At the GGA-PBEsol level, BaZrWN4 [P21/m] (remark: doubtful) shows an orientationally averaged effective hole mass (harmonic average) of 1.281 m0.